Rb2KScF6 [I4/m] by r2SCAN => hole mass (in the ab plane) 20 m_e, hole mass (along c) 43 m_e
rhombohedral Ba6IrCu [R-3] by r2SCAN => electrons per atom (filled shells, Ba 5p) 6.0, band centre from the Fermi level (filled shells, Ba 5p) -14.33 eV, electrons per atom (filled shells, Ir 5d) 8.9, band centre from the Fermi level (filled shells, Ir 5d) -1.99 eV, electrons per atom (filled shells, Cu 3d) 9.9, band centre from the Fermi level (filled shells, Cu 3d) -2.79 eV
FeTi6N4 [Cmcm] by r2SCAN => formation energy -1.5 eV/atom
tetragonal HfZrAu [P4/mmm] by r2SCAN => interband ε2 (3 eV) 18, interband ε2 (5 eV) 9.1
tetragonal Rb2InBr5 [I4mm] by r²SCAN+rVV10 => mean electron effective mass 0.50 m_e
tetragonal Na2CaThF8 [I-4m2] by r2SCAN => volume 14 Å³/atom
tetragonal TaIr2 [I4_1/amd] by r2SCAN => shear modulus 148 GPa, Young's modulus 385 GPa, Poisson ratio 0.30, density 20.6 g/cm³, hydrostatic bulk modulus 324 GPa, universal anisotropy index 0.18
monoclinic C20H16N2 [P2_1] by r²SCAN+rVV10 shifted to the HSE06 gap => refractive index at long wavelengths 1.87, electronic permittivity 3.51, refractive index at 589 nm 1.96, birefringence at long wavelengths 0.180, birefringence at 589 nm 0.226, Abbe number 12
tetragonal La2Pt6SiB [I4mm] by r2SCAN => nearest neighbours (Pt–B) 2.12 Å, nearest neighbours (Pt–Si) 2.30 Å, nearest neighbours (La–Pt) 2.96 Å
rhombohedral ScCl [R-3m] by r²SCAN+rVV10 => interband ε2 (0.5 eV) 0.05, interband ε2 (0.75 eV) 0.13, interband ε2 (1 eV) 5.8, interband ε2 (1.25 eV) 7.7, interband ε2 (1.5 eV) 6.2, interband ε2 (2 eV) 8.2
monoclinic C4H12CuN2O4 [P2_1/c] by r²SCAN+rVV10 => mean Bader charge (N) -1.20 e, mean Bader charge (H) 0.25 e, mean Bader charge (Cu) 1.13 e, mean Bader charge (C) 0.81 e, mean Bader charge (O) -1.26 e
tetragonal SrMg2ZnSn [I4mm] by r2SCAN => calculated band gap 0.0 eV